First-principles data

Formula & Method & Remark & Result \\
\hline
a-Sb–Se (32 at.% Sb and 68 at.% Se) & r²SCAN with HSE06's shift & - & theoretical Tauc gap 1.492 eV; refractive index (1550 nm) 3.025 \\
a-SiLaON (35.6 at.% Si, 4.8 at.% La, 22.1 at.% O and 37.5 at.% N) & r²SCAN+U with HSE06's shift & a learned potential made the glass & theoretical Tauc gap 4.640 eV; refractive index (633 nm) 1.909 \\
amorphous Sb30P8Te62 & r²SCAN with HSE06's shift & a learned potential made the glass; this method failed a lab check: Tauc gap, between like materials & theoretical Tauc gap 0.631 eV \\
amorphous Ga12As10Ge6Se72 & r²SCAN with HSE06's shift & - & theoretical Tauc gap 1.553 eV \\
a-Ge–Te (39 at.% Ge and 61 at.% Te) & r²SCAN with HSE06's shift & a learned potential made the glass; this method failed a lab check: Tauc gap, between like materials & theoretical Tauc gap 0.351 eV \\
amorphous Sb32S68 & r²SCAN with HSE06's shift & - & theoretical Tauc gap 1.863 eV; refractive index (1550 nm) 2.592 \\
a-Sb–Te–Se (16 at.% Sb, 70 at.% Te and 14 at.% Se) & r²SCAN with HSE06's shift & - & theoretical Tauc gap 0.723 eV \\
a-Ge–Sb–Te (22 at.% Ge, 48 at.% Sb and 30 at.% Te) & r²SCAN with HSE06's shift & a learned potential made the glass; this method failed a lab check: Tauc gap, between like materials & theoretical Tauc gap 0.220 eV \\
a-Ge–Te–Se (6 at.% Ge, 37 at.% Te and 57 at.% Se) & r²SCAN with HSE06's shift & - & theoretical Tauc gap 1.022 eV \\
amorphous Sb18Te76Se6 & r²SCAN with HSE06's shift & - & theoretical Tauc gap 0.796 eV; refractive index (1550 nm) 4.511 \\
a-As–Sb–Te–Se (9 at.% As, 55 at.% Sb, 17 at.% Te and 19 at.% Se) & r²SCAN with HSE06's shift & a learned potential made the glass; this method failed a lab check: Tauc gap, between like materials & theoretical Tauc gap 0.485 eV \\
amorphous Sb17Ge5Se55Te23 & r²SCAN with HSE06's shift & - & theoretical Tauc gap 1.223 eV; refractive index (1550 nm) 3.228 \\
a-Ge–Sb–S (37 at.% Ge, 24 at.% Sb and 39 at.% S) & r²SCAN with HSE06's shift & a learned potential made the glass; this method failed a lab check: Tauc gap, between like materials & theoretical Tauc gap 0.692 eV \\
amorphous Ge5Te66Se29 & r²SCAN with HSE06's shift & - & theoretical Tauc gap 0.847 eV \\
a-Sb–Se (27 at.% Sb and 73 at.% Se) & r²SCAN with HSE06's shift & - & theoretical Tauc gap 1.442 eV; refractive index (1550 nm) 2.980 \\
amorphous silicon lanthanum barium oxide (La/(Si+La+Ba) = 0.15, Ba/(Si+La+Ba) = 0.12) & r²SCAN+U with HSE06's shift & a learned potential made the glass & theoretical Tauc gap 6.577 eV; refractive index (633 nm) 1.629 \\